Calculated properties

Task: estimate the PBEsol+DMFT result for Co$_2$Fe$_2$PdPtNi$_2$ (P2/m, #10).
Answer: largest local d moment surviving at long times in the paramagnet 2.516 Bohr magnetons and maximum equal-time d-shell moment 2.751 Bohr magnetons